{"formula": "NiPdAu", "sg": "P4/nmm", "xc": "r²SCAN", "nearest neighbours (Ni–Ni) [Å]": 2.39, "nearest neighbours (Ni–Pd) [Å]": 2.59, "nearest neighbours (Au–Au) [Å]": 2.80}